First-principles data

DFT-r2SCAN gives BaGa2Se2Te2 (Cccm) a computed band gap E_g of 1.40 eV. optPBE-vdW gives RbNiSbF6 (P3) a magnetic moment of 0.22 Bohr magnetons per atom. DFT-r2SCAN predicts that CoGe (Pnma) (-3% biaxial strain in (010), no Poisson relaxation) (remark: without LO-TO splitting) has a highest Γ-point phonon frequency of 345 1/cm. DFT (LDA) predicts that Cs2Pt (Fm-3m) has a computed lowest direct bandgap of 1.552 eV.